First-principles data

r²SCAN on HSE06 geometries gives Be_Si in 4H-silicon carbide (No. 186) (4H polytype, charge 0, spin 1, on the hexagonal site of Si, about Cs symmetry, nucleus: Si with 4 C at 1.87 to 1.90 Å, 1.87 Å from the atom with the most spin, mean of 2 alike, the lower in isotropic coupling's size of 2 such) (remark: the isotropic part lacks core polarization) an isotropic part of the ²⁹Si hyperfine tensor of 9.25 MHz and an A_dip(²⁹Si) (A∥ = A_iso + 2A_dip) of -0.80 MHz.
DD-PBE0 on HSE06 geometries gives Au on Si's site next to Se on Si's site in diamond cubic Si (Fd-3m) (charge +1, spin 1, about C3v symmetry, nucleus: Si with 4 Si at 2.35 to 2.36 Å, 5.84 Å from the atom with the most spin, mean of 3 alike) (remark: the ground state is unsure; the isotropic part lacks core polarization) an isotropic part of the ²⁹Si hyperfine tensor of -5.53 MHz and an A_dip(²⁹Si) (A∥ = A_iso + 2A_dip) of -1.47 MHz.
r²SCAN on HSE06 geometries predicts that Mg on Si's site next to P on Si's site in β-Si3N4 (P63/m) (charge 0, spin 1/2, about C1 symmetry, nucleus: Si with 4 N at 1.73 to 1.74 Å, 3.31 Å from the atom with the most spin) (remark: the isotropic part lacks core polarization) has an isotropic part of the ²⁹Si hyperfine tensor of 5.23 MHz and an A_dip(²⁹Si) (A∥ = A_iso + 2A_dip) of -0.52 MHz.
PBEsol on HSE06 geometries predicts that the N_O–N_O center in sinoite (disilicon dinitride oxide) (charge +1, spin 1/2, about Cs symmetry, nucleus: Si with 4 N at 1.69 to 1.84 Å, 1.84 Å from the atom with the most spin, mean of 2 alike) (remark: the isotropic part lacks core polarization) has an isotropic part of the ²⁹Si hyperfine tensor of 12.6 MHz and an A_dip(²⁹Si) (A∥ = A_iso + 2A_dip) of 0.52 MHz.
PBEsol on HSE06 geometries gives the S_O–Vac_O center in low quartz (silicon dioxide) (charge +1, spin 1/2, about C1 symmetry, nucleus: Si with 3 O at 1.61 to 1.62 Å and 1 S at 2.10 Å, 3.45 Å from the atom with the most spin) (remark: this charge is never the stable one; the isotropic part lacks core polarization) an isotropic part of the ²⁹Si hyperfine tensor of -36.0 MHz and an A_dip(²⁹Si) (A∥ = A_iso + 2A_dip) of -2.23 MHz.
DD-PBE0 on HSE06 geometries predicts that the Ti_Hf–Vac_Si center in hafnium orthosilicate (No. 141) (charge -3, spin 1/2, about Cs symmetry, nucleus: Si with 4 O at 1.62 to 1.63 Å, 3.72 Å from the atom with the most spin) (remark: the isotropic part lacks core polarization) has an isotropic part of the ²⁹Si hyperfine tensor of -26.6 MHz and an A_dip(²⁹Si) (A∥ = A_iso + 2A_dip) of -2.88 MHz.
DD-PBE0 on HSE06 geometries predicts that the Nb_Hf–Si_Hf center in monoclinic hafnium dioxide (charge -2, spin 1/2, about C1 symmetry, nucleus: Si with 3 O at 1.65 to 1.70 Å, part of the defect, 3.71 Å from the atom with the most spin) (remark: may be spin-contaminated; the isotropic part lacks core polarization) has an isotropic part of the ²⁹Si hyperfine tensor of 1665 MHz and an A_dip(²⁹Si) (A∥ = A_iso + 2A_dip) of 59.9 MHz.
HSE gives Ir on Si's site in zinc-blende SiGe (F-43m) (an ordered alloy, charge 0, spin 1/2, about C3v symmetry, nucleus: Si with 4 Ge at 2.40 Å, 7.93 Å from the atom with the most spin, mean of 3 alike) (remark: rough, as it's sensitive to the k-mesh; the isotropic part lacks core polarization) an isotropic part of the ²⁹Si hyperfine tensor of -4.84 MHz and an A_dip(²⁹Si) (A∥ = A_iso + 2A_dip) of -1.06 MHz.